a shorted capacitor of polar (Pca21) Hf0.5Zr0.5O2 (111) between Ru(0001) electrodes, 6 cation planes thick, ordered alloy, hcp Ru strained to fit the film, abrupt single-domain model, polarization counted from cubic fluorite, polarized from bottom to top, with one added O atom just above cation plane 5 from the bottom (by its place in the cubic fluorite), one per 45 Å², neutral cell / r²SCAN+rVV10 (remark: not checked against measurements) / formation energy of the added O (relative to O2 at 0 K, uncorrected) 1.22 eV / defect-to-bottom-electrode electron transfer (Bader, electrode atoms only) 0.04 / defect-to-top-electrode electron transfer (Bader, electrode atoms only) -0.15 / Bader charge of the added O -0.70 e